Computed values

Task: estimate the r2SCAN result for a free-standing 1.17 nm thick (001) film of MoSi2 [I4/mmm] (9 atomic layers, both faces Si-terminated and cut 1.29 Å above the next Mo layer, with 9.7 H atoms/nm² adsorbed in an ordered layer on the top face, 300 K, current along [010], by projection on atomic spheres).
Answer: proportion of the total ballistic conductance G_bal in the hydrogen adlayer 0.6 %, ballistic conductance projected onto layer 1 from the top (Si), normalised to the total 2.9 %, ballistic conductance projected onto layer 2 from the top (Mo), normalised to the total 42.0 %, ballistic conductance projected onto layer 3 from the top (Si), normalised to the total 1.3 %, ballistic conductance projected onto layer 4 from the top (Si), normalised to the total 2.1 % and ballistic conductance projected onto layer 5 from the top (Mo), normalised to the total 17.3 %

Q: What does r2SCAN+rVV10 give for Hf(NEtMe)4 adsorbed on amorphous Al2O3 with 7.2 OH per nm² (coverage 0.45 per nm², reacted: HfC12H33N4 (with H from the surface, on O)) (remark: not checked against measurements; one small patch, and a learned potential made the glass; the surface is metastable, as it has a lower form; other products may be lower)?
A: The reactive adsorption energy E_ads vs. gas-phase adsorbate (more negative = stronger binding) is -2.56 eV.